Cs<sub>2</sub>Ag<sub>2</sub>ZrTe<sub>4</sub> (C222, #21) by r²SCAN+rVV10 => mean Bader effective charge Q<sub>B</sub> of Cs 0.78 e, mean Bader effective charge Q<sub>B</sub> of Ag 0.04 e, mean Bader effective charge Q<sub>B</sub> of Zr 1.68 e, mean Bader effective charge Q<sub>B</sub> of Te -0.83 e
Ba<sub>5</sub>Hf<sub>2</sub>N<sub>6</sub> (P-1, #2) by r²SCAN shifted to the HSE06 gap => zero-frequency electronic refractive index 2.45, high-frequency relative permittivity 5.98, refractive index n (λ = 589 nm) 2.64, optical birefringence (λ → ∞) 0.079, birefringence value (Δn) at λ = 589 nm 0.109, photon energy hν at the 1 per micron onset of direct absorption 2.67 eV
SrCo<sub>2</sub>SbN (Cmcm, #63) by DFT-r2SCAN => enthalpy of formation -0.41 eV atom⁻¹
BaAu<sub>2</sub>Al (Pnma, #62) by DFT-r2SCAN => plasma energy 3.15 eV, rms electron group velocity at E<sub>F</sub> 4.68 ×10⁵ m/s, ρ·λ 25.2 ×10⁻¹⁶ Ω m², minimum plasma energy ħω_p 2.51 eV, maximum plasma frequency 3.68 eV, ρ<sub>0λ</sub> along the best axis 17.7 ×10⁻¹⁶ Ω m²
Y<sub>5</sub>Pd<sub>4</sub>Al (P4/mmm, #123) by DFT-r2SCAN => Im ε<sub>inter</sub> at ħω = 0.5 eV 70, Im ε<sub>inter</sub> at ħω = 0.75 eV 35, Im ε<sub>inter</sub> at ħω = 1 eV 19, Im ε<sub>inter</sub> at ħω = 1.25 eV 17, Im ε<sub>inter</sub> at ħω = 1.5 eV 16, Im ε<sub>inter</sub> at ħω = 2 eV 12
La2YIr4Ge3 (P-4m2) by DFT-r2SCAN => lanthanum 5d occupation number per atom 2.0, DOS-weighted average of E − E<sub>F</sub> over occupied La 5d states -2.77 eV, lanthanum 4f occupation number per atom 0.2, DOS-weighted average of E − E<sub>F</sub> over occupied La 4f states -2.05 eV, yttrium 4d occupation number per atom 2.2, DOS-weighted average of E − E<sub>F</sub> over occupied Y 4d states -2.80 eV
CaLa2Pd4Ge3 (P-4m2) by DFT-r2SCAN => germanium 4s occupation number per atom 1.4, DOS-weighted average of E − E<sub>F</sub> over occupied Ge 4s states -8.75 eV, germanium 4p occupation number per atom 3.0, DOS-weighted average of E − E<sub>F</sub> over occupied Ge 4p states -2.75 eV
BiSc<sub>6</sub>Se<sub>5</sub> (C2/m, #12) by DFT-r2SCAN (remark: metallic, and in good metals electrons carry most of the heat) => electronic thermal conductivity κ<sub>e</sub> at 300 K estimated using the Wiedemann-Franz law 9.6 W/mK, ratio of bulk modulus to shear modulus 1.87, longitudinal speed of sound 4.99 km/s, transverse sound velocity 2.79 km/s, Debye sound velocity v<sub>D</sub> 3.11 km/s, Debye temperature T<sub>D</sub> 333 K, minimum lattice thermal conductivity 0.76 W/mK